* CaIrPb2 (space group Cmcm), -2% biaxial strain in the (001) plane: HSEsol volume 23.0 Å³/atom
* Pd₄OsSc₅ (space group P4/mmm, No. 123): r²SCAN density 7.955 g/cm³, mean distance to the nearest neighbour 2.814 Å, lattice constant a 3.263 Å, lattice constant c 16.49 Å, mean distance from the Os site to its 8 nearest neighbours 2.770 Å
* Ta2Sn2S7Se (space group P3m1), at 1 GPa: r2SCAN+D3(BJ) density of states within about 0.4 eV of the Fermi level 0.296 states/eV per atom
* SnPt₂Y (space group P6₃/mmc, No. 194), +3% uniaxial strain along [1-100]: GGA-PBEsol volume 19.9 Å³/atom
* chalcopyrite MgSiP₂ (space group I4̄2d, No. 122), +1% uniaxial strain along [100], other dimensions held: PET-OMAD-S (machine-learned potential) energy relative to the unstrained cell 0.790 meV/atom, uniaxial stress, positive in tension 1.188 GPa
* BaSb2O6 (space group C2/c): HSE calculated smallest direct gap 4.170 eV
* MgSc2Ir (space group P4/mmm): r2SCAN+SOC density of states within about 0.2 eV of the Fermi level 0.542 states/eV per atom
* MoNb₃As₆ (space group Cm, No. 8), at 12 GPa: r²SCAN lattice constant a 13.19 Å, lattice constant b 3.225 Å, lattice constant c 9.656 Å, density 8.020 g/cm³, mean distance to the nearest neighbour 2.510 Å, shortest distance from Nb to its first shell of neighbours 2.514 Å